Computed values

formula, symmetry, case, method, remark, result
monoclinic indium telluride (In2Te), "C2/m, monoclinic", "(110) surface plane, d_slab = 12.4 Å", rMS-RPBEl, -, density of electronic states g(E) within roughly 0.2 eV on either side of the Fermi level 0.343 states/eV per atom
orthorhombic ordered Cd0.5Zn0.5S, "Pmc21, orthorhombic", "(110) surface plane, d_slab = 10.2 Å", HSE06, -, ionization potential 6.6 eV
triclinic Y6As2SbBi3, "P-1, triclinic", -, r²SCAN, -, cell length a 4.324 Å; lattice parameter b 8.712 Å; cell length c 9.713 Å
orthorhombic Pt-Ni-Cu compound Pt2NiCu5, "Pbam, orthorhombic", "neutral point defect V(Cu) (site 2 of 3), calculated in a cell of 32 atoms", rVV10, -, density of electronic states g(E) within roughly 0.4 eV on either side of the Fermi level 0.832 states/eV per atom
YCu6O8Cl, Fm-3m, "Ni substituting for Cu, 1 in 12", HSE06, doubtful: it includes the strain energy of another functional's geometry, substitution energy -1.4 eV
trigonal Bi5SbTe9, "P3m1, trigonal", "point defect Sn(Bi) (site 4 of 5), 1 out of 15", LDA, doubtful: it includes the strain energy of another functional's geometry, substitution energy 0.1 eV
monoclinic yttrium vanadium oxide (Y2VO5), "C2/c, monoclinic", -, HISS, -, calculated width of the largest electronic gap close to EF 4.037 eV; calculated energy gap between occupied and unoccupied states 4.037 eV; maximum local spin moment 0.781 Bohr magnetons
orthorhombic strontium silver aluminum silicide (SrAgAl2Si), "Imm2, orthorhombic", "(100) surface plane, d_slab = 8.4 Å", r²SCAN+SOC, -, WF 3.7 eV